We ran r2SCAN+SOC on BaMgPtGe2 (100) (I-4m2) (6.6 Å thin film) and found that its work function is 3.4 eV. When a freestanding sheet of WV3Se8 (Cm) (2L) is calculated with rVV10, the work function is 5.6 eV. When the (11-20) surface of CoPdNi4 (P3m1) (6.3 Å film) is calculated with DFT (PBEsol), the work function is 4.7 eV. We ran DFT (LDA) on a freestanding sheet of TiSn2Se6 (C2/m) (1 monolayer) and found that its work function is 5.8 eV. When a freestanding sheet of NbSn2S6 is calculated with DFT (LDA), the work function is 5.9 eV. We ran DFT (r2SCAN) on CsCo2P2 (100) (I4/mmm) (12.7 Å thin film) (remark: doubtful) and found that its work function is 3.6 eV. We ran DFT (PBEsol) on BaPtGa2 (11-20) (R-3m) (4.3 Å thin film) and found that its work function is 2.8 eV. We ran DFT (PBEsol) on SrPdNiAl5 (010) (Imm2) (10.8 Å thin film) and found that its work function is 3.9 eV. We ran DFT (r2SCAN) on Ni2CuAl5 (11-20) (R3m) (4.2 Å thin film) and found that its work function is 4.4 eV. When a (100) thin film of Sr2RhCuO6 (roughly 10 Å in thickness, outermost O sites occupied by S) is calculated with DFT (LDA), the work function is 5.8 eV. We ran r2SCAN+rVV10+SOC on Zr4AuAg (110) (P4/mmm) (9.2 Å thin film) and found that its work function is 3.9 eV. We ran DFT (PBEsol) on a (110) thin film of Ti2MoMn3 (roughly 8 Å in thickness, outermost Mn sites occupied by Re) and found that its work function is 5.0 eV. When the (110) surface of Rh3Cu4 (I4/mmm) (3.8 Å film) is calculated with DFT (PBEsol), the work function is 5.1 eV. We ran HISS on the (101) surface of Ti5AlPb2 (I4/mcm) (9.3 Å film) and found that its work function is 3.9 eV. When the (010) surface of CoPt2Ge4 (C2/m) (8.3 Å film) is calculated with rev-vdW-DF2, the work function is 4.7 eV. We ran DFT (PBEsol) on Au3Ag2In2 (100) (C2/m) (11.8 Å thin film) and found that its work function is 4.4 eV.